Computed values

| formula | case | functional | remark | overall reaction energy per atom removed [eV] |
|---|---|---|---|---|
| amorphous HfO2 film surface carrying 6.7 fluorine atoms per nm² | reaction Hf* + 4 F* + 3 C2H6(g) → Hf vacancy + HfF(C2H5)3(g) + 3 HF(g) at a top Hf atom (originally bonded to 5 F and 1 O), periodic surface cell, 1.19 nm² in area | ωB97M-V//r²SCAN+rVV10 | r2SCAN+rVV10 missed its lab check on which materials etch; one patch of a glass that a learned potential made; the surface is metastable, as it has a lower form | 11.81 |
| HfF4(100) | reaction Hf* + 4 F* + 2 SiBr4(g) → Hf vacancy + HfF2Br2(g) + 2 SiFBr3(g) at a top Hf atom (originally bonded to 6 F), 1.52 nm² cell | HSE06-D3(BJ)//r²SCAN+rVV10 | r2SCAN+rVV10 missed its lab check on which materials etch | 2.64 |
| five-coordinate site of α-AlF3(01-12) | reaction Al* + 3 F* + 3 HCOOH(g) → Al vacancy + Al(HCOO)3(g) + 3 HF(g) at a top Al atom (originally bonded to 5 F), periodic surface cell, 1.92 nm² in area | HSE06-D3(BJ)//r²SCAN+rVV10 | r2SCAN+rVV10 missed its lab check on which materials etch | 5.08 |
| fluorinated α-Al2O3(0001), with 10.2 F per nm² | reaction Al* + 3 F* + 3 SiCl4(g) → Al vacancy + AlCl3(g) + 3 SiFCl3(g) at a top Al atom (originally bonded to 3 F and 3 O), in a rebuilt form of the surface, 1.37 nm² cell | r²SCAN+rVV10 | this method missed its lab check on which materials etch; the starting site has a lower form; the surface has many rebuilt forms, and lower ones may exist | 3.77 |
| fluorinated wz-ZnO(10-10), 11.9 F nm⁻² | reaction Zn* + 2 F* + Ga(NMe2)3(g) → Zn vacancy + ZnF(NMe2)(g) + GaF(NMe2)2(g) at a top Zn atom (originally bonded to 4 F and 1 O), periodic surface cell, 1.34 nm² in area | RPBE//r²SCAN+rVV10 | r2SCAN+rVV10 missed its lab check on which materials etch; the surface is metastable, as it has a lower form | 1.11 |